DFT results

TASK on r2SCAN geometries predicts that Ge-doped diamond (Fd-3m) with [Ge] = 1.4×10²¹ cm⁻³ (0.781 at.% on C sites) (periodically doped with neutral impurities, r2SCAN cell parameters from before doping, excluding SOC) (remark: not checked against measurements) has an EV(doped) − EV(undoped) with the host cores aligned of 0.123 eV, a band-unfolding weight of the VBM state of 93 %, a Ge character at the top of the valence band of 3.6 %, a ΔE_CBM (doped minus undoped, host cores aligned) of -0.001 eV, a CBM spectral weight of 98 % and a Ge contribution to the conduction band minimum of 2.1 %.
HSE06 on r2SCAN+rVV10 geometries gives S-site-doped 2H-MoS2 (P63/mmc) with an atomic ratio Te/(S + Te) of 2.08% (7.7×10²⁰ cm⁻³) (layered bulk, neutral dopants in a periodic supercell, undoped r2SCAN+rVV10 lattice parameters, without SOC) (remark: not checked against measurements) an EV(doped) − EV(undoped) with the host cores aligned of 0.012 eV, a band-unfolding weight of the VBM state of 99 %, a Te character at the top of the valence band of 0.7 %, a ΔE_CBM (doped minus undoped, host cores aligned) of -0.031 eV, a CBM spectral weight of 94 % and a Te contribution to the conduction band minimum of 2.3 %.
TASK on r2SCAN geometries gives CdTe (F-43m) with P replacing 6.25% of the Te atoms (9.0×10²⁰ cm⁻³) (non-SOC calculation, ordered array of charge-neutral dopants, undoped r2SCAN+rVV10 cell parameters) (remark: not checked against measurements) an EV(doped) − EV(undoped) with the host cores aligned of 0.086 eV, a band-unfolding weight of the VBM state of 96 %, a P character at the top of the valence band of 6.8 %, a ΔE_CBM (doped minus undoped, host cores aligned) of 0.041 eV, a CBM spectral weight of 99 % and a P contribution to the conduction band minimum of 3.1 %.
HSE06 on r2SCAN geometries predicts that BAs (F-43m) with Si replacing 1.56% of the As atoms (5.7×10²⁰ cm⁻³) (periodically doped with neutral impurities, r2SCAN cell parameters from before doping, excluding SOC) (remark: not checked against measurements) has an EV(doped) − EV(undoped) with the host cores aligned of 0.095 eV, a band-unfolding weight of the VBM state of 98 %, a Si character at the top of the valence band of 1.7 %, a ΔE_CBM (doped minus undoped, host cores aligned) of 0.035 eV, a CBM spectral weight of 100 % and a Si contribution to the conduction band minimum of 0.5 %.
DFT-r2SCAN gives Si-doped MgZnO2 (Pmc2₁), 12.5% Si_Mg, 2.6×10²¹ cm⁻³ (chemically ordered alloy, periodic neutral impurities, r2SCAN lattice of the undoped host, spin-orbit coupling neglected) (remark: not checked against measurements) an EV(doped) − EV(undoped) with the host cores aligned of -0.187 eV, a band-unfolding weight of the VBM state of 80 %, a Si character at the top of the valence band of 0.2 %, a ΔE_CBM (doped minus undoped, host cores aligned) of -0.360 eV, a CBM spectral weight of 94 % and a Si contribution to the conduction band minimum of 2.2 %.
HSE06 on r2SCAN geometries predicts that Bi-doped diamond (Fd-3m) with [Bi] = 5.5×10²¹ cm⁻³ (3.12 at.% on C sites) (periodically doped with neutral impurities, r2SCAN cell parameters from before doping, excluding SOC) (remark: not checked against measurements; dopant states pin the Fermi level, so the carrier count is an estimate) has an EV(doped) − EV(undoped) with the host cores aligned of 0.578 eV, a band-unfolding weight of the VBM state of 63 %, a Bi character at the top of the valence band of 16 %, a ΔE_CBM (doped minus undoped, host cores aligned) of -0.312 eV, a CBM spectral weight of 85 % and a Bi contribution to the conduction band minimum of 15 %.
HSE06 on r2SCAN geometries gives InSb (F-43m) with S on 6.25% of the Sb sites (9.0×10²⁰ cm⁻³) (periodic array of neutral dopants, at the undoped r2SCAN+rVV10 lattice, no spin-orbit coupling) (remark: not checked against measurements) an EV(doped) − EV(undoped) with the host cores aligned of -0.137 eV, a band-unfolding weight of the VBM state of 91 %, a S character at the top of the valence band of 1.6 %, a ΔE_CBM (doped minus undoped, host cores aligned) of -0.400 eV, a CBM spectral weight of 89 % and a S contribution to the conduction band minimum of 3.1 %.
DFT-r2SCAN gives InSb (F-43m) with S on 3.12% of the Sb sites (4.5×10²⁰ cm⁻³) (periodic array of neutral dopants, at the undoped r2SCAN+rVV10 lattice, no spin-orbit coupling) (remark: not checked against measurements; the doped cell's gap is inverted) an EV(doped) − EV(undoped) with the host cores aligned of -0.071 eV, a band-unfolding weight of the VBM state of 95 %, a S character at the top of the valence band of 0.9 %, a ΔE_CBM (doped minus undoped, host cores aligned) of -0.218 eV, a CBM spectral weight of 86 % and a S contribution to the conduction band minimum of 2.1 %.
TASK on r2SCAN geometries predicts that GaN (P63mc) with F on 1.39% of the N sites (6.1×10²⁰ cm⁻³) (periodic array of neutral dopants, at the undoped r2SCAN lattice, site symmetry m, no spin-orbit coupling) (remark: not checked against measurements; another form is close in energy, and other methods may prefer it) has an EV(doped) − EV(undoped) with the host cores aligned of -0.042 eV, a band-unfolding weight of the VBM state of 95 %, a F character at the top of the valence band of 0.1 %, a ΔE_CBM (doped minus undoped, host cores aligned) of 0.152 eV, a CBM spectral weight of 86 % and a F contribution to the conduction band minimum of 0.5 %.
TASK on r2SCAN+rVV10 geometries gives S-site-doped 2H-WS2 (P63/mmc) with an atomic ratio Se/(S + Se) of 1% (3.7×10²⁰ cm⁻³) (layered bulk, neutral dopants in a periodic supercell, undoped r2SCAN+rVV10 lattice parameters, without SOC) (remark: not checked against measurements) an EV(doped) − EV(undoped) with the host cores aligned of -0.001 eV, a band-unfolding weight of the VBM state of 100 %, a Se character at the top of the valence band of 0.2 %, a ΔE_CBM (doped minus undoped, host cores aligned) of -0.005 eV, a CBM spectral weight of 100 % and a Se contribution to the conduction band minimum of 0.4 %.
TASK on r2SCAN+rVV10 geometries predicts that γ-InSe (R3m) with 6.25 % of the Se atoms substituted by P, i.e. 1.1×10²¹ P per cm³ (bulk layered host, neutral dopants in periodic supercell geometry at the site neighboring 3 In (bottom half of the layer in z), lattice held at undoped r2SCAN+rVV10 values, site sym. 3m, w/o SOC) (remark: not checked against measurements; another form is close in energy, and other methods may prefer it) has an EV(doped) − EV(undoped) with the host cores aligned of 0.251 eV, a band-unfolding weight of the VBM state of 91 %, a P character at the top of the valence band of 11 %, a ΔE_CBM (doped minus undoped, host cores aligned) of 0.091 eV, a CBM spectral weight of 94 % and a P contribution to the conduction band minimum of 1.5 %.
DFT-r2SCAN predicts that InAlP2 (space group P-4m2) with 12.5% of the In atoms replaced by Cd (1.4×10²¹ cm⁻³) (chemically ordered alloy, periodic neutral impurities, r2SCAN lattice of the undoped host, spin-orbit coupling neglected) (remark: not checked against measurements) has an EV(doped) − EV(undoped) with the host cores aligned of 0.152 eV, a band-unfolding weight of the VBM state of 92 %, a Cd character at the top of the valence band of 5.4 %, a ΔE_CBM (doped minus undoped, host cores aligned) of 0.113 eV, a CBM spectral weight of 99 % and a Cd contribution to the conduction band minimum of 3.1 %.